Calculations on Hf3ZrMn2GaSb2 (Amm2) with r²SCAN (remark: not the ground state) yield a net magnetization of 0.74 μ_B/atom.